First-principles data

Within HSE06+SOC, the Mg0.3125Zn0.6875O–Mg0.375Zn0.625O heterointerface, strained to GaN (0001) is found to have a conduction band step from the first layer to the second layer of 0.0915 eV, a calculated band gap of the first layer of 3.14 eV and a calculated band gap of the second layer of 3.33 eV. Within HSE06+SOC, the Si0.5625Ge0.4375–Si heterointerface, strained to Si0.75Ge0.25 (001) is found to have a conduction band step from the first layer to the second layer of -0.307 eV, a valence band step from the second layer to the first layer of 0.333 eV, a calculated band gap of the first layer of 0.936 eV and a calculated band gap of the second layer of 0.961 eV. Within HSE06+SOC, the Al0.125Ga0.875As0.75Sb0.25–Al0.125Ga0.875As0.5625Sb0.4375 heterointerface, strained to Al0.125Ga0.875As0.75Sb0.25 (001) is found to have a conduction band step from the first layer to the second layer of 0.127 eV, a valence band step from the second layer to the first layer of -0.200 eV, a calculated band gap of the first layer of 1.02 eV and a calculated band gap of the second layer of 0.952 eV. Within HSE06+SOC, the InAs0.25P0.75–In0.6875Al0.3125As heterointerface, strained to InP (001) is found to have a conduction band step from the first layer to the second layer of 0.0838 eV, a valence band step from the second layer to the first layer of -0.174 eV, a calculated band gap of the first layer of 1.09 eV and a calculated band gap of the second layer of 1.00 eV.